Simulation summary

1. crystalline TiAlN2 on an amorphous ZrO2 substrate, with 2 interfacial O atoms per nm²: r2SCAN (remark: a learned potential made the glass) vacuum work function of the separated metal slab 4.671 eV, unrelaxed W_sep 4.381 J/m2